## Cl₆In₂Zr (Fm-3m)
rev-vdW-DF2 results
density: 3.58 g/cm^3
formation energy with respect to competing phases: -52 meV atom⁻¹

## GeK₄Se₄ (P-43n)
r²SCAN, of the electrons alone, at long wavelengths results
Δn: 0.000
refraction index: 1.916

## CuLaOP (P4/nmm)
DFT (r2SCAN) results
magnetization M: 0.00 μ_B/atom

## lead sulphite (PbSO₃) (P2₁/m)
DFT (r2SCAN) results
electron effective mass m*: 0.76 m0

## ZnZr₇ (C2)
DFT (PBEsol) results
magnetization M: 0.00 μ_B/atom

## B₂Co₂La (I4/mmm)
r²SCAN+rVV10 results
ΔE_f: -0.44 eV/atom

## NaBCl4 (I41/a)
DFT (r2SCAN) results
magnetization M: 0.00 μ_B/atom

## CaTiGeO5 (Cc)
hybrid DFT (HSE06) results
calculated min. direct gap: 4.84 eV
density: 4.10 g/cm^3